{"compound": "BN", "space_group": "F-43m", "system": "Si on B's site next to a vacancy of N, charge +1, spin 1/2, about Cs symmetry, nucleus: B with 3 N at 1.52 to 1.55 Å, with the most spin, mean of 2 alike", "method": "DD-PBE0 on HSE06 geometries", "isotropic component of the boron-11 hyperfine interaction [MHz]": 119, "¹¹B anisotropic hyperfine constant b (A∥ = a + 2b) [MHz]": 20.8, "¹¹B nuclear quadrupole coupling eQV_zz/h [MHz]": 0.82, "Voronoi spin population of the atom [electrons]": 0.285}